DFT results

Q: What does r2SCAN give for NbN (space group Fm3̄m) (under a constant hydrostatic pressure of 8 GPa, in tension along [100], other stresses relaxed, stress and strain counted from the hydrostatic state) (remark: in r2SCAN the structure is unstable, or nearly so, even before it's strained)?
A: The strain enthalpy at 1% tensile strain is 2.3 meV per atom, the strain enthalpy at 2.5% tensile strain is 13.1 meV per atom, the strain enthalpy at 5% tensile strain is 46.3 meV per atom, the strain enthalpy at 7.5% tensile strain is 91.9 meV per atom, the strain enthalpy at 10% tensile strain is 144.3 meV per atom and the strain enthalpy at 12.5% tensile strain is 200.3 meV per atom.

Q: What does r2SCAN give for TaAl₃ (space group I4/mmm) (D022 structure, under a constant hydrostatic pressure of 8 GPa, in tension along [100], other stresses relaxed, stress and strain counted from the hydrostatic state) (remark: past the first instability in r2SCAN)?
A: The strain enthalpy at 13.8% tensile strain is 188.6 meV per atom, the strain enthalpy at 14.5% tensile strain is 205.6 meV per atom, the strain enthalpy at 15% tensile strain is 217.7 meV per atom, the strain enthalpy at 15.3% tensile strain is 224.8 meV per atom, the strain enthalpy at 15.6% tensile strain is 231.7 meV per atom and the strain enthalpy at 16.2% tensile strain is 230.1 meV per atom.

Task: estimate the r2SCAN result for NiAl (space group Pm3̄m) (under a constant hydrostatic tension of 2 GPa, in shear on (110) along [001], other stresses relaxed, stress and strain counted from the hydrostatic state).
Answer: enthalpy per atom relative to the unsheared state at a shear strain of 1.4% 0.9 meV per atom, enthalpy per atom relative to the unsheared state at a shear strain of 3.5% 5.7 meV per atom, enthalpy per atom relative to the unsheared state at a shear strain of 7% 22.8 meV per atom, enthalpy per atom relative to the unsheared state at a shear strain of 10.5% 50.4 meV per atom, enthalpy per atom relative to the unsheared state at a shear strain of 14% 86.3 meV per atom and enthalpy per atom relative to the unsheared state at a shear strain of 17.5% 128.4 meV per atom

Task: estimate the r2SCAN result for InAs (space group F4̄3m) (under a constant hydrostatic pressure of 4 GPa, in tension along [111], other stresses relaxed, stress and strain counted from the hydrostatic state).
Answer: strain enthalpy at 15% tensile strain 176.1 meV per atom, strain enthalpy at 17.5% tensile strain 232.0 meV per atom, strain enthalpy at 20% tensile strain 290.9 meV per atom, strain enthalpy at 21.4% tensile strain 324.9 meV per atom, strain enthalpy at 22.5% tensile strain 350.7 meV per atom and strain enthalpy at 23.8% tensile strain 380.1 meV per atom